DFT results

Crystal  Symmetry  Case  Theory  ΔHf [eV atom⁻¹]  lab value
Pt2TeSe4  Pm  -  r2SCAN+rVV10  -0.36  -
monoclinic Ti2CO2  C2/m, No. 12  -  r2SCAN+rVV10  -2.33  -
LaSc3O6  Pbcm  no spin  r2SCAN+rVV10  -3.85  -
ilmenite-type magnesium metagermanate  R-3, No. 148  -  r²SCAN  -2.34  MgGeO3 (phase not stated): formation enthalpy -1208.3 kJ/mol (298 K)
rhombohedral Ti3N2  R-3c, No. 167  -  r²SCAN  -1.62  -
Sn3Ge2  I41/amd  -  r²SCAN  0.04  -
monoclinic LaRhB  C2/m, No. 12  -  r²SCAN  -0.38  -
Sr2MoO5  P212121  -  r²SCAN  -2.84  -
orthorhombic TaCoSi2  Pbam, No. 55  -  r²SCAN  -0.52  -
trigonal ordered NiTe0.5S0.5  P-3m1, No. 164  -  r2SCAN+rVV10  -0.26  -
hexagonal TaRu7  P-6m2, No. 187  -  r²SCAN  -0.10  -
Fe2TiSi  Fm-3m  -  r²SCAN  -0.53  -